Simulation summary

Compound & System & Functional & Remark & Result \\
\hline
amorphous Si3N4 with 4.3 F and 4.3 NH per nm² & etch step (*N)SiF3 + Cl(g) → *N• + SiClF3(g) (Cl• breaking the last Si-N back bond, from the Si side; once the site has reacted with 2 HF), one Si at the site coordinated before the step to F at 1.57, 1.58 and 1.58 Å and N at 1.67 Å, 1.16 nm² simulation cell & transition-state theory on r2SCAN+rVV10 & this method missed its lab check on barriers; a higher saddle may lie on the way; its edge-sharing tetrahedra may be unusually reactive; one patch of a glass that a learned potential made; one site of one small amorphous model; semilocal DFT tends to lower or remove radicals' barriers; the products lie above the transition state; the surface is metastable, as it has a lower form; without the halogen atom's spin-orbit coupling & common logarithm of the reaction frequency per free site in s⁻¹ at 600 °C, gas supplied at 1 Torr 4.7 \\
H-terminated Ge(111) with one H per top-layer Ge atom & etch step I2(g) → I (on its neighbour I) + I (on the site's own Ge), with the surface's Ge-I parted (the first reaction of I2 near the Ge-Ge back bond of (*Ge)GeI3; once the site has reacted with 2 HI), periodic surface cell, 1.25 nm² in area & transition-state theory on RPBE//r2SCAN+rVV10 & r2SCAN+rVV10 missed its lab check on barriers; another bond may react more easily & common logarithm of the reaction frequency per free site in s⁻¹ at 25 °C, gas supplied at 1 Torr -5.6; common logarithm of the reaction frequency per free site in s⁻¹ at 250 °C, gas supplied at 1 Torr -2.1; common logarithm of the reaction frequency per free site in s⁻¹ at 600 °C, gas supplied at 1 Torr -0.1 \\